First-principles data

Calculations on the first transition state in the aqueous cleavage of the Si-N bond of Si(OH)3-NHSiH3 (a cluster model of silicon nitride) by F⁻ (2 further explicit waters, etchant at 1 mol/L, associative path; at this point: Si-F forms) with ωB97M-V/SMD//B3LYP-D4 yield a Si-N Wiberg bond order (bond to the leaving group) of 0.76, an intrinsic atomic orbital charge on the central Si of 1.87 e, an intrinsic atomic orbital charge on the leaving N of -1.20 e and a Si-F Wiberg bond order (forming bond) of 0.19.
With ωB97M-V/SMD//B3LYP-D4, we obtain for the third transition state for H3PO4-assisted hydrolysis of the Si–N bond in the silicon nitride cluster model Si(NH2)3-NHSiH3 in aqueous solution (3 further explicit waters, etchant at 1 mol/L, associative path; at this point: H transfer) a Si-N Wiberg bond order (bond to the leaving group) of 0.61, an intrinsic atomic orbital charge on the central Si of 1.74 e and an intrinsic atomic orbital charge on the leaving N of -1.08 e.
With ωB97M-V/SMD//B3LYP-D4, we obtain for the second intermediate in the aqueous cleavage of the Si-N bond of Si(NHSiH3)(NH2)2-NHSiH3 (a cluster model of silicon nitride) by OH⁻ with N(CH3)4⁺ (3 further explicit waters, etchant at 1 mol/L, its parts already together, associative path; at this point: adduct) a Si-N Wiberg bond order (bond to the leaving group) of 0.72, an intrinsic atomic orbital charge on the central Si of 1.71 e, an intrinsic atomic orbital charge on the leaving N of -1.18 e and a Si-O Wiberg bond order (new bond) of 0.58.
Calculations on the second transition state in the aqueous cleavage of the Si-N bond of Si(NH2)(OH)2-N(SiH3)2 (a cluster model of silicon nitride) by OH⁻ with N(CH3)4⁺ (3 further explicit waters, etchant at 1 mol/L, its parts already together, associative path; at this point: H transfer) with ωB97M-V/SMD//B3LYP-D4 yield a Si-N Wiberg bond order (bond to the leaving group) of 0.65, an intrinsic atomic orbital charge on the central Si of 1.79 e and an intrinsic atomic orbital charge on the leaving N of -1.33 e.
With ωB97M-V/SMD//B3LYP-D4, we obtain for the fourth transition state in the aqueous cleavage of the Si-N bond of Si(OSiH3)2(NH2)-NHSiH3 (a cluster model of silicon oxynitride) by two HF (3 further explicit waters, etchant at 1 mol/L, its parts already together, associative path; at this point: Si-N breaks) a Si-N Wiberg bond order (bond to the leaving group) of 0.07, an intrinsic atomic orbital charge on the central Si of 1.93 e and an intrinsic atomic orbital charge on the leaving N of -1.01 e.
Calculations on the first transition state in aqueous cleavage of the Si-N bond of Si(CH3)3-NHSiH3 (cluster model of SiCN) by OH⁻ with N(CH3)4⁺ (3 further explicit waters, etchant at 1 mol/L, its parts already together, associative path; at this point: Si-O forms) with ωB97M-V/SMD//B3LYP-D4 yield a Si-N Wiberg bond order (bond to the leaving group) of 0.59, an intrinsic atomic orbital charge on the central Si of 1.45 e, an intrinsic atomic orbital charge on the leaving N of -1.15 e and a Si-O Wiberg bond order (forming bond) of 0.26.
With ωB97M-V/SMD//B3LYP-D4, we obtain for the second intermediate in the aqueous cleavage of the Si-N bond of SiF2-NH in the ring SiF2NH(SiH2NH)3 (a cluster model of silicon nitride) by acid hydrolysis with H3O⁺ (3 further explicit waters, etchant at 1 mol/L, associative path; at this point: adduct) a Si-N Wiberg bond order (bond to the leaving group) of 0.53, an intrinsic atomic orbital charge on the central Si of 1.90 e, an intrinsic atomic orbital charge on the leaving N of -0.96 e and a Si-O Wiberg bond order (new bond) of 0.76.
With ωB97M-V/SMD//B3LYP-D4, we obtain for the second intermediate in the aqueous cleavage of the Si-N bond of Si(NH2)F2-NHSiH3 (a cluster model of silicon nitride) by HF with HCl (3 further explicit waters, etchant at 1 mol/L, its parts already together, associative path; at this point: adduct) a Si-N Wiberg bond order (bond to the leaving group) of 0.58, an intrinsic atomic orbital charge on the central Si of 2.01 e and an intrinsic atomic orbital charge on the leaving N of -0.99 e.
With ωB97M-V/SMD//B3LYP-D4, we obtain for the Si(OH)3-NHSiH3 cluster (model of Si3N4) at the intermediate of aqueous Si-N bond cleavage by HF (4 further explicit waters, etchant at 1 mol/L, associative path; at this point: adduct) a Si-N Wiberg bond order (bond to the leaving group) of 0.41, an intrinsic atomic orbital charge on the central Si of 1.90 e, an intrinsic atomic orbital charge on the leaving N of -0.95 e and a Si-F Wiberg bond order (new bond) of 0.52.
With ωB97M-V/SMD//B3LYP-D4, we obtain for the third saddle point on the path by which the HF2⁻ anion cleaves the Si–N bond of the silicon nitride model compound SiF3-N(SiH3)2 in water (1 further explicit water, etchant at 1 mol/L, associative path; at this point: Si-N breaks) a Si-N Wiberg bond order (bond to the leaving group) of 0.08, an intrinsic atomic orbital charge on the central Si of 2.03 e and an intrinsic atomic orbital charge on the leaving N of -1.16 e.
Calculations on the first TS of aqueous acid hydrolysis involving H3O⁺ that cleaves the Si-N bond of the silicon nitride model cluster SiF3-NHSiH3 (1 further explicit water, etchant at 1 mol/L, associative path; at this point: Si-O forms) with ωB97M-V/SMD//B3LYP-D4 yield a Si-N Wiberg bond order (bond to the leaving group) of 0.65, an intrinsic atomic orbital charge on the central Si of 2.12 e, an intrinsic atomic orbital charge on the leaving N of -1.01 e and a Si-O Wiberg bond order (forming bond) of 0.07.
With ωB97M-V/SMD//B3LYP-D4, we obtain for the second intermediate in the aqueous cleavage of the Si-N bond of Si(OSiH3)3-NHSiH3 (a cluster model of silicon oxynitride) by water (helped by NH3) (3 further explicit waters, etchant at 1 mol/L, associative path; at this point: adduct) a Si-N Wiberg bond order (bond to the leaving group) of 0.74, an intrinsic atomic orbital charge on the central Si of 1.80 e and an intrinsic atomic orbital charge on the leaving N of -1.18 e.
With ωB97M-V/SMD//B3LYP-D4, we obtain for the first intermediate in the aqueous cleavage of the Si-N bond of Si(NHSiH3)F2-NHSiH3 (a cluster model of silicon nitride) by two HF (3 further explicit waters, etchant at 1 mol/L, its parts already together, associative path; at this point: adduct) a Si-N Wiberg bond order (bond to the leaving group) of 0.68, an intrinsic atomic orbital charge on the central Si of 1.90 e and an intrinsic atomic orbital charge on the leaving N of -1.15 e.
Calculations on the first intermediate in the aqueous cleavage of the Si-N bond of SiF3-NHCH3 (a cluster model of SiCN) by HF with H3O⁺ (3 further explicit waters, etchant at 1 mol/L, its parts already together, associative path; at this point: adduct) with ωB97M-V/SMD//B3LYP-D4 yield a Si-N Wiberg bond order (bond to the leaving group) of 0.50, an intrinsic atomic orbital charge on the central Si of 2.04 e, an intrinsic atomic orbital charge on the leaving N of -0.63 e and a Si-O Wiberg bond order (new bond) of 0.52.
Calculations on the third TS in the aqueous-phase acid hydrolysis of the Si-N bond of SiF3-N(CH3)SiH3 (a cluster model of SiCN) with H3O⁺ (3 further explicit waters, etchant at 1 mol/L, associative path; at this point: H transfer) with ωB97M-V/SMD//B3LYP-D4 yield a Si-N Wiberg bond order (bond to the leaving group) of 0.47, an intrinsic atomic orbital charge on the central Si of 2.02 e and an intrinsic atomic orbital charge on the leaving N of -0.78 e.
Calculations on the fourth intermediate in the aqueous cleavage of the Si-N bond of Si(NH2)2(OH)-NHSiH3 (a cluster model of silicon nitride) by OH⁻ (6 further explicit waters, etchant at 1 mol/L, associative path; at this point: adduct) with ωB97M-V/SMD//B3LYP-D4 yield a Si-N Wiberg bond order (bond to the leaving group) of 0.37, an intrinsic atomic orbital charge on the central Si of 1.75 e and an intrinsic atomic orbital charge on the leaving N of -0.93 e.